DFT results

Q: What does DFT-r2SCAN give for Cu15O12(AsO4)2 [P-1]?
A: The bulk elastic modulus is 149 GPa.

Q: What does DFT-r2SCAN give for AlHf3N5 [P21/m]?
A: The total magnetic moment per atom is 0.00 μB per atom.

Task: estimate the DFT-r2SCAN result for the (10-11) facet of MnFe5 [P6_3mc].
Answer: γ_surf 2.02 J/m2

Q: What does PBEsol+DMFT at 600 K with a fixed double counting, paramagnetic give for Co2Pd2GaAs [Amm2] (double counting: fixed, bands: pbesol, kelvin: 600)?
A: The band gap of the paramagnetic state from DMFT is 0.0 eV, the mass renormalisation factor within DMFT is 2.35, the γ_DMFT per f.u. is 48.7 mJ/(mol K²), the largest screened local moment along one axis from paramagnetic DMFT is 0.78 μB and the max. local √⟨m_z²⟩ (DMFT) is 1.56 μB.

Task: estimate the DFT-r2SCAN result for Sr2InAlO5 [Pbcn].
Answer: total magnetic moment per atom 0.00 μB per atom

Q: What does DFT-r2SCAN give for WOs7 [P-6m2]?
A: The total magnetic moment per atom is 0.00 μB per atom.

Task: estimate the r2SCAN+D4 result for ZrIBr [R3m].
Answer: shear modulus 18 GPa and Young's modulus E 45 GPa

Task: estimate the DFT-r2SCAN result for Co2Ni [Pnma].
Answer: total magnetic moment per atom 1.45 μB per atom

Q: What does PBEsol+DMFT at 600 K with a fixed double counting, paramagnetic give for Ti2MoCo4Al [P4/mmm] (double counting: fixed, bands: pbesol, kelvin: 600)?
A: The band gap of the paramagnetic state from DMFT is 0.0 eV, the mass renormalisation factor within DMFT is 1.85, the γ_DMFT per f.u. is 63.1 mJ/(mol K²), the largest screened local moment along one axis from paramagnetic DMFT is 0.60 μB and the max. local √⟨m_z²⟩ (DMFT) is 1.82 μB.

Task: estimate the r2SCANh result for SrMn2As2 [I4/mmm].
Answer: calculated band gap 1.16 eV

Task: estimate the DFT-PBEsol result for Sc4MgMn [F-43m].
Answer: cell volume per atom 20.9 Å³ per atom

Task: estimate the DFT-r2SCAN result for LiV6O15 [Cm].
Answer: density 3.46 g cm⁻³, cohesive energy 5.78 eV per atom and total density of states (TDOS) at EF 0.11 per eV per atom